Calculated properties

## Ba3Cu2Fe2O5Se2 (space group I4/mmm)
DFT-r2SCAN results
mean Fe spin magnetic moment including the spin polarization it induces: 4.8 Bohr magnetons

## CaBiOsO6 (space group P-31c)
DFT-r2SCAN results
mean Os spin magnetic moment including the spin polarization it induces: 0.99 Bohr magnetons

## Cs2ZnMnF6 (space group Fm-3m)
r²SCAN+U results
mean Mn spin magnetic moment including the spin polarization it induces: 5 Bohr magnetons

## Nb2Mn3Ni (space group R-3m)
DFT-r2SCAN results
mean Mn spin magnetic moment including the spin polarization it induces: 2.25 Bohr magnetons

## Ba2YWO6 (space group C2/m)
r²SCAN+U results
mean W spin magnetic moment including the spin polarization it induces: 1 Bohr magnetons

## BaEu2V2O8 (space group R-3m)
r²SCAN+U results
mean Eu spin magnetic moment including the spin polarization it induces: 6.99 Bohr magnetons

## magnesioferrite (MgFe2O4)
r²SCAN+U results
mean Fe spin magnetic moment including the spin polarization it induces: 5 Bohr magnetons

## RbLi4Cu3Cl12 (space group Im-3)
DFT-r2SCAN results
mean Cu spin magnetic moment including the spin polarization it induces: 0.66 Bohr magnetons

## Ba3Mn2RuO9 (space group R3m)
DFT-r2SCAN results
mean Ru spin magnetic moment including the spin polarization it induces: 1.8 Bohr magnetons

## Sr2ScIrO6 (space group C2/m)
DFT-r2SCAN results
mean Ir spin magnetic moment including the spin polarization it induces: 1.99 Bohr magnetons

## MnH2P2O7 (space group C2/c)
r²SCAN+U results
mean Mn spin magnetic moment including the spin polarization it induces: 5 Bohr magnetons

## Ca6GaSb2 (space group P-62m)
DFT-r2SCAN results
mean Ga spin magnetic moment including the spin polarization it induces: 0.05 Bohr magnetons